{"compound": "I-covered Ge(100) at 7.8 I atoms/nm², starting from the clean p(2×2) buckled-dimer surface", "system": "reaction HI(g) → I(surface) + 1/2 H2(g), 1.28 nm^2 surface supercell", "method": "HSE06//r2SCAN+rVV10", "remark": "r2SCAN+rVV10 missed its lab check on metals; a rebuilt layer, which a real surface needn't reach", "mean reaction energy (from zero up to this coverage) [eV]": -0.93}
{"compound": "CoCp2 adsorbed on 4H-SiC(0001), with one H on each top Si atom", "system": "non-dissociative adsorption, θ = 1.02 nm⁻²", "method": "r2SCAN+rVV10", "remark": "the gap nearly closes, so it's sensitive to the cell and method", "shortest nonbonded distance from adsorbate C to surface H [Å]": 2.75, "largest change in Co-C bond length on adsorption [Å]": -0.066, "largest change in C-C bond length on adsorption [Å]": 0.035}
{"compound": "In-Ga-Zn oxide (amorphous, 4:2:3 metal atomic ratio)", "system": "O atom (bonded to 2 In and 1 Zn; 3.05 Å from the defect) at an O vacancy (charge +2; the missing O was bonded to 2 In, 1 Ga and 1 Zn; nearest metals In at 2.1 Å, Zn at 2.3 Å, Ga at 2.5 Å, In at 2.7 Å and In at 3.4 Å)", "method": "r²SCAN", "remark": "not checked against measurements; a learned potential made the glass; without the cell's charged background, about 0.2 eV higher per unit of positive charge; with the core hole its sign may differ", "initial-state O 1s binding-energy shift (relative to its element's mean in the defect-free film) [eV]": -0.23, "initial-state O 1s binding-energy shift (relative to the same atom without the defect) [eV]": 0.09}
{"compound": "CH2CCH adsorbed on the Ir (100) facet", "method": "RPBE//rev-vdW-DF2", "remark": "the same calculation in rev-vdW-DF2 missed its lab check", "formation energy (against CH4(g) and H2(g)) [eV]": 2.76}